InAl₃P₃Sb (space group R3m, No. 160), Si_Al (next to 4 P), 1 out of 12 by PBEsol => energy of substitution 1.64 eV
Sr₂RhGa (space group R3m, No. 160), Sn_Ga, 1 out of 7 by PET-OMat-S (machine-learned potential) => energy of substitution 0.03 eV
K₂Mo₃As₃ (space group P6̄m2, No. 187), W_Mo (site 2 of 2), 1 out of 12 by optB86b-vdW (remark: doubtful: it includes the strain energy of another functional's geometry) => energy of substitution 0.34 eV
Cd5HgSe3Te3 (space group P3m1), S substituting for Se (site 1 of 3), 1 in 9 by MS-PBEl (remark: doubtful: it includes the strain energy of another functional's geometry) => energy of substitution 0.11 eV